an As vacancy with added H near the interface of Al2O3 on cation-terminated In0.5Ga0.5As(001), 2.0 Å into the In0.5Ga0.5As from interface 1, the upper cation-terminated (001) face of In0.5Ga0.5As against Al2O3 by DFT-r2SCAN (remark: one site in one model; one charge is only metastable; the passivant doesn't stay bonded at the defect; includes a wider rearrangement of the stack; its depth differs with its charge; the same calculation in HSE06 missed its lab check) -> (+4/+2) charge transition level above the VBM of In0.5Ga0.5As -0.37 eV, (+2/+1) charge transition level above the VBM of In0.5Ga0.5As 0.25 eV, (+2/0) charge transition level above the VBM of In0.5Ga0.5As -0.05 eV, (+1/0) charge transition level above the VBM of In0.5Ga0.5As -0.36 eV